## HfZrTiSeS5 (space group Cm)
r2SCAN+D3(BJ) results
remark: doubtful: the cell and its end members may not have kept one structure
energy of mixing from HfZrTiS6 and HfZrTiSe6 in the Cm structure: 1.865 meV/atom